band alignment (HSE06, as a correction to r²SCAN+rVV10) run on Cu2HgSiSeS3 (1 1 0) surface in No. 8 (remark: about 0.4 eV more on a face of like energy; a learned potential puts a cut that couldn't be used 0.12 J/m² lower) finished: margin for making oxygen at pH 7 by HSE06 = 0.28 eV
band alignment (HSE06, as a correction to r²SCAN+rVV10) run on Zn2Si2As3P (1 1 -1) surface in No. 5 (remark: about 0.3 eV less on a face of like energy) finished: margin for making oxygen at pH 7 by HSE06 = 0.24 eV, limiting margin for splitting neutral water by HSE06 at the most stable face = 0.24 eV